{"compound": "O adsorbed on monolayer V on Mo(110)", "method": "r2SCAN (our DFT code)", "O adsorption energy at 1/4 ML [eV]": -5.65, "O adsorption energy from 1/4 to 1/2 ML [eV]": -5.05, "O adsorption energy from 1/2 to 1 ML [eV]": -4.24, "change in work function at 1/4 ML [eV]": -0.12, "upright O vibration at 1/4 ML [cm⁻¹]": 501}
{"compound": "Si hopping along O-Si⁴⁺-O at a Si(001)/SiO2 interface, model A (around 1: Si-O-Si 118° and 132°)", "method": "PET-MAD (a learned potential)", "formation energy relative to the atom in crystalline Si [eV]": 4.96, "energy change in the hop [eV]": -0.995}
{"compound": "In_Si at the a-Ti₀.₅₀Si₀.₅₀/Si contact (sample 1, plane 3, site 4, neighbours: 1 Ti, 4 Si)", "method": "r2SCAN (VASP, relaxed, spin orbit: False)", "segregation energy from the bulk [eV]": -1.46, "shift of the electron barrier [eV]": 0.311, "volume added by the dopant [Å³]": 9.28}
{"compound": "Si₀.₅Ge₀.₅ contacted by an amorphous Ti₀.₅₀(Si,Ge)0.50 film containing antimony on germanium site 1 (adjacent to 3 Ti, 1 Ge and 3 Si, sample 21)", "method": "r2SCAN (VASP, relaxed, spin orbit: False)", "segregation energy from the bulk [eV]": -1.03, "shift of the electron barrier [eV]": -0.0209, "volume added by the dopant [Å³]": 7.94}
{"compound": "Σ19(331) grain boundary in Ir with substitutional Cl at the tight site", "method": "LDA (CP2K, on a learned potential's structure)", "specific resistance [fΩ m²]": 1.039}
{"compound": "SiH(NH₂) insertion into H₃C-SiH₃", "method": "CCSD(T) (Psi4, basis: jun-cc-pV(T+d)Z)", "insertion barrier [kJ/mol]": 114.59, "singlet-triplet gap of the attacker [kJ/mol]": 169.53}
{"compound": "Si⁰–Si²⁺–O migration pathway for phosphorus at the interface between (110) silicon and SiO₂ (strain +0.9%, charge state +1, model A, entry 40: Si–Si = 2.33 Å, Si–O–Si = 145°)", "method": "PET-MAD (a learned potential)", "energy change in the hop [eV]": 1.19, "migration barrier [eV]": 2.30}
{"compound": "oxygen on Mo(110), after 3 L of O2 at 350 K", "method": "BEEF-vdW (VASP)", "adsorption energy of the last O atoms [eV]": -3.77, "mean O adsorption energy [eV]": -3.93}